Computed values

r²SCAN gives ScHf₂N₂ (Immm) a density of states at the Fermi level of 0.46 per eV per atom.
HSE gives PbMn₄S₈ (R3̄m) a calculated spin-resolved band gap (one channel) of 2.24 eV.
r²SCAN gives NaIrF6 (C2/m) a Vzz(Na) of -0.31 ×10²¹ V/m², a η of the EFG at Na of 0.70, a Na quadrupolar coupling magnitude of 0.790 MHz and a highest zero-field quadrupole resonance frequency of the Na nuclei of 0.426 MHz.
r2SCAN+U gives MgFeSi₂O₆ (C2/c) an electron density-of-states effective mass of 0.44 m_0, a Nc at 300 K of 7.4e+18 per cm³, an energy separation to the next conduction band of the same spin of 0.22 eV, a hole effective mass mh* of 29 m_0, a hole density-of-states effective mass of 14 m_0 and an effective valence band density of states (300 K) of 1.3e+21 per cm³.
r²SCAN gives Ba₄GaON₃ (Pbca) an energy above the hull (EAH) of 50 meV per atom, a cohesive energy of 4.24 eV atom⁻¹ and a crystal density of 5.87 g/cm^3.
r²SCAN predicts that SrTiGe₂O₇ (C2) has an average Sr Bader charge of 1.65 e, an average Ti Bader charge of 2.41 e, an average Ge Bader charge of 2.48 e and an average O Bader charge of -1.29 e.
r2SCAN+rVV10 gives C₁₂H₉ClMnN₈ (P1̄) an average electron effective mass of 9.30 m_0.
r²SCAN predicts that MoFeNiIr (I4̄m2) has a cell volume per atom of 13.0 Å^3/atom.
r²SCAN gives Sr₂Pd₆ZnB (R3̄m) an elastic constant C11 of 154 GPa, an elastic constant C12 of 66.5 GPa, an elastic constant C13 of 77.8 GPa, an elastic constant C33 of 131 GPa, an elastic constant C44 of 40.2 GPa and an elastic constant C14 of -13.3 GPa.
r²SCAN predicts that Li₂BiMnS₄ (P2/m) has an on-site magnetic moment m_Mn of 3.93 μB.
r2SCAN+rVV10 predicts that CsKCd₂BiSb (P3m1) has a Vzz(Sb) of -22.1 ×10²¹ V/m², a η of the EFG at Sb of 0.00, a Sb quadrupolar coupling magnitude of 291 MHz and a highest zero-field quadrupole resonance frequency of the Sb nuclei of 87.2 MHz.
r²SCAN predicts that Mg8RhSn2 (Immm) has a Rh 4d PDOS per atom integrated over occupied states of 9.0, a barycentre of the filled part of the Rh 4d band referenced to the Fermi energy of -2.29 eV, a Sn 5s PDOS per atom integrated over occupied states of 1.8, a barycentre of the filled part of the Sn 5s band referenced to the Fermi energy of -7.70 eV, a Sn 5p PDOS per atom integrated over occupied states of 4.4 and a barycentre of the filled part of the Sn 5p band referenced to the Fermi energy of -2.81 eV.